{"formula": "Ag1 Au3 Br4", "sg": "P222", "xc": "vdW-DF-cx", "net moment [μB/atom]": 0.0}
{"formula": "C1 Hf5 Ti2", "sg": "P-3m1", "xc": "r²SCAN", "net moment [μB/atom]": 0.0}
{"formula": "Al1 Br1 Cs2 F4", "sg": "P4/mmm", "xc": "r2SCAN+rVV10", "net moment [μB/atom]": 0.0}
{"formula": "Na2TeO3", "sg": "Cc", "xc": "r2SCAN+rVV10", "net moment [μB/atom]": 0.0}